[MACE-MPA-0 (machine-learned potential)] monoclinic Cu2CdGeSe2Te2 (space group C2, no. 5) (remark: without LO-TO splitting): top zone-centre optical mode = 218 cm⁻¹
[MACE-MPA-0 (machine-learned potential)] hexagonal HfCuGa (space group P-62m, no. 189) (remark: without LO-TO splitting): top zone-centre optical mode = 211 cm⁻¹